formula; space group; system; method; remark; result
NbAl3; #139; (001)-oriented surface, outer planes as cut: AlNb/Al2/AlNb/Al2 at depths of 0.0/2.2/4.3/6.5 Å, axes: 3.8 × 3.8 × 8.6 Å; RPBE//rev-vdW-DF2; not checked against measurements; surface energy (at mid-range chemical potentials) 2.13 J m⁻²
a free-standing (001) film of 6 cation layers cut from monoclinic (P21/c) Hf0.5Zr0.5O2; -; Hf and Zr in alternate planes, with 1 × (3 O replaced by 2 N) on each face per 27 Å² cell; r2SCAN on r2SCAN+rVV10 geometries; not checked against measurements; "surface energy (mean of both faces, relative to the crystal and free NH3 and H2O at 0 K) 5.04 J m⁻²; relative energy ΔE with the bulk m-phase (P21/c) and isolated NH3 and H2O at 0 K as reference states 1395.9 meV per cation; bulk energy of the parent phase with respect to monoclinic P21/c bulk 0.3 meV per cation; ΔE per 3 O → 2 N substitution (vs. bare film, NH3 in, H2O out, negative if favorable) 5.601 eV; vacuum-level difference ΔE_vac between the two sides (absolute value) 0.07 eV"
freestanding Al2O3 thin film with (001) surfaces and 5 cation layers derived from the bulk θ structure (C2/m); -; orientation given in the axes of a 11.8 × 2.9 × 5.6 Å cell, both faces clean; PBEsol on r2SCAN+rVV10 geometries; not checked against measurements; "surface energy (mean of both faces) 2.03 J m⁻²; energy relative to the bulk α (corundum, R-3c) phase 527.5 meV per cation; energy of the crystal that it was cut from relative to the bulk α (corundum, R-3c) phase 94.7 meV per cation; vacuum-level difference ΔE_vac between the two sides (absolute value) 0.32 eV"
freestanding (110)-oriented cubic Fm-3m ZrO2 thin film with a thickness of 7 cation layers; -; bare surfaces, constrained to its original symmetry; LDA on r2SCAN+rVV10 geometries; "not checked against measurements; keeps its phase only while its symmetry is held"; "surface energy (mean of both faces) 1.69 J m⁻²; energy difference E − E_m (m: bulk monoclinic P21/c phase) 643.0 meV per cation; vacuum-level difference ΔE_vac between the two sides (absolute value) 0.00 eV"
a free-standing (010) film of 6 cation layers cut from polar orthorhombic (Pca21) HfO2; -; polar axis c, with 1 × (3 O replaced by 2 N) on each face per 26 Å² cell; r2SCAN on r2SCAN+rVV10 geometries; not checked against measurements; "surface energy (mean of both faces, relative to the crystal and free NH3 and H2O at 0 K) 5.16 J m⁻²; relative energy ΔE with the bulk m-phase (P21/c) and isolated NH3 and H2O at 0 K as reference states 1474.6 meV per cation; bulk energy of the parent phase with respect to monoclinic P21/c bulk 61.7 meV per cation; ΔE per 3 O → 2 N substitution (vs. bare film, NH3 in, H2O out, negative if favorable) 5.060 eV; vacuum-level difference ΔE_vac between the two sides (absolute value) 0.00 eV"
free-standing rutile (P42/mnm) TiO2(101) slab with 4 cation layers; -; bare surfaces; LDA on r2SCAN+rVV10 geometries; not checked against measurements; "surface energy (mean of both faces) 1.34 J m⁻²; vacuum-level difference ΔE_vac between the two sides (absolute value) 0.00 eV"
NiAl; Pm-3m; (2 2 -1) surface, unreconstructed, vicinal to (110), lowest-energy edge termination in PBEsol at midway chemical potentials, whose least coordinated atom is Al with 7 neighbours, with 0.5 more Al atoms per period than the crystal and its terraces would have; r2SCAN+rVV10 on rescaled PBEsol geometries; not checked against measurements; surface energy (chemical potentials midway between the pure elements' limits) 2.24 J m⁻²
free-standing rutile (P42/mnm) GeO2(101) slab with 4 cation layers; -; bare surfaces; r2SCAN+rVV10; not checked against measurements; "surface energy (mean of both faces) 2.06 J m⁻²; ΔE vs. bulk rutile (P42/mnm) 742.7 meV per cation; vacuum-level difference ΔE_vac between the two sides (absolute value) 0.00 eV"
TiSi; #62; (100)-oriented surface, outer planes as cut: Ti/Ti/Si/Si at depths of 0.0/1.0/1.8/2.4 Å, axes: 6.5 × 3.6 × 5.0 Å; optB88-vdW//rev-vdW-DF2; not checked against measurements; surface energy (at mid-range chemical potentials) 3.50 J m⁻²
a free-standing (11-20) film of 10 cation layers cut from wurtzite (P63mc) AlN; -; with 4 H2O taken up on each face per 27 Å² cell; LDA on r2SCAN+rVV10 geometries; the same calculation in r2SCAN+rVV10 missed its lab check; "surface energy (mean of both faces, relative to the crystal and free H2O at 0 K) -2.85 J m⁻²; E_ads per H2O on the clean slab (negative if exothermic) -2.261 eV"
RuAl; #221; (6 5 -1) face, stepped surface with (110) terraces, unreconstructed; DFT (PBEsol); not checked against measurements; surface energy 2.69 J m⁻²
freestanding GaN thin film with (10-10) orientation and 6 cation layers derived from the wurtzite structure (P63mc); -; 2×1 slab, coverage of 2 NH3 per 33 Å² on each face; r2SCAN+rVV10; not checked against measurements; "surface energy (mean of both faces, relative to the crystal and free NH3 at 0 K) 0.02 J m⁻²; energy above the bulk hexagonal wurtzite phase (P63mc) plus free NH3 at 0 K 3.1 meV per cation; E_ads per NH3 on the clean slab (negative if exothermic) -2.142 eV"
CoSi2; #225; (100)-oriented surface, outer planes as cut: Si2/Co/Si2/Co at depths of 0.0/1.3/2.7/4.0 Å; RPBE//rev-vdW-DF2; not checked against measurements; surface energy (at mid-range chemical potentials) 1.68 J m⁻²
unsupported (11-20) slab of corundum-type α-Ga2O3 (space group R-3c) containing 2 cation layers; -; orientation given in the axes of a 5.0 × 5.0 × 13.4 Å cell, both faces clean; LDA on r2SCAN+rVV10 geometries; "not checked against measurements; it may have no barrier to the lower form; only metastable"; "surface energy (mean of both faces) 1.73 J m⁻²; energy relative to the bulk β (C2/m) phase 1036.7 meV per cation; vacuum-level difference ΔE_vac between the two sides (absolute value) 0.00 eV"
Rh2Si; #62; (012)-oriented surface, outer planes as cut: Si/Si/Rh/Rh at depths of 0.0/0.2/0.4/0.5 Å, axes: 5.5 × 3.9 × 7.4 Å; r2SCAN+rVV10//rev-vdW-DF2; not checked against measurements; surface energy (at mid-range chemical potentials) 2.56 J m⁻²